DFT results

Crystal	Symmetry	Theory	Remark	Enthalpy of mixing ΔH_mix from the R3 end members FeNiTi₂O₆ and FeNiHf₂O₆ [meV/atom]
FeNiHfTiO₆	R3	PBE	doubtful: it includes the strain energy of another functional's geometry	34.25